{"compound": "methylated amorphous SiO₂ with 2.8 Si-CH₃/nm² and 1.4 OH/nm² (model of SiOCH)", "system": "reaction O-H* + Ru(tmm)(CO)3 → O-Ru(CO)3(tmm·H)* (Ru(tmm)(CO)3 = tricarbonyl(trimethylenemethane)ruthenium) at a full inhibitor layer of butanoic acid (bound by nPrCOOH + OH* → C4H7O2* + H2O; 0.7 per nm²), 1.45 nm² periodic slab, gas held at 10 Pa", "method": "transition-state theory on optB88-vdW//r2SCAN+rVV10", "remark": "not checked against measurements; one patch of a glass that a learned potential made; the slab may have a lower form; with estimated vibrations", "log10 k_fwd (k_fwd in s⁻¹, adsorbed reactant) at 250 °C": -11.8}